Computed values

| Crystal | Symmetry | Case | Theory | Remark | Specific surface energy [J/m^2] |
|---|---|---|---|---|---|
| orthorhombic Ta2NbW3 | Cmmm, No. 65 | (010) surface, film thickness 13.6 Å | MACE-MPA-0 (machine-learned potential) | - | 2.86 |
| tetragonal HfAu5Zn4 | P4/mmm, No. 123 | (110) surface, film thickness 6.6 Å | HSE06 | doubtful: it includes the strain energy of another functional's geometry | 1.03 |
| hexagonal YScPd | P-62m, No. 189 | (10-10) surface, film thickness 18.3 Å | r2SCAN+SOC | doubtful: it includes the strain energy of another functional's geometry | 1.26 |
| Co2PtNi4 | Imm2 | (010) surface, 8.7 Å film | r²SCAN | doubtful: it includes the strain energy of another functional's geometry | 2.38 |
| orthorhombic BaSr2O3 | Immm, No. 71 | (100) surface, film thickness 5.5 Å | r2SCAN+D4 | - | 1.37 |
| HgZnS2 | Pna21 | (100) surface, 10.2 Å film | PBEsol | - | 0.32 |
| orthorhombic AlSn4 | Ccce, No. 68 | (001) surface, film thickness 9.9 Å | LDA | doubtful: it includes the strain energy of another functional's geometry | 0.58 |
| trigonal TaMo5 | P-3m1, No. 164 | (10-10) surface, film thickness 15.5 Å | EAM (force field) | - | 2.49 |